Computed values

[r2SCAN] AlBNSb (R3m), Zn on the Al site, doped with 14.3% zinc: length of lattice vector a = 3.413 Å, unit-cell edge length c = 17.38 Å, mean distance between the dopant and its 3 nearest neighbours = 2.219 Å, ΔV_atom/V_atom = 0.460 %